DFT results

1. Sr2FePdO6 (space group R-3, No. 148): r2SCAN+U mean atomic volume 12.0 Å³ per atom
2. Hf2TaB6 (space group P6/mmm, No. 191), spin-orbit: if heavy: Eliashberg theory (on r2SCAN's linear response, with PBEsol's spin-orbit correction) ξ0 (clean limit, r2SCAN + any SOC correction) 5961 nm, λep⟨(ħω)²⟩ in r²SCAN, including any correction for spin–orbit coupling 1032 meV²